Computed values

We ran optB88-vdW on the (010) surface plane of PdNi₂B in #63 (8.3-Å-thick slab) (remark: doubtful: it includes the strain energy of another functional's geometry) and found that its E_surf is 2.0 J/m2.
When the (10-10) surface of AuRhO2 in P63/mmc (13.3 Å film) is calculated with HISS+SOC (remark: doubtful: it includes the strain energy of another functional's geometry), the E_surf is 1.3 J/m2.
When the (100) surface plane of BaScAu in #129 (9.6-Å-thick slab) is calculated with HSE12s+SOC (remark: doubtful: it includes the strain energy of another functional's geometry), the E_surf is 0.7 J/m2.
We ran r²SCAN on the (100) surface plane of BaCuGe₃ in #107 (6.8-Å-thick slab) and found that its E_surf is 0.7 J/m2.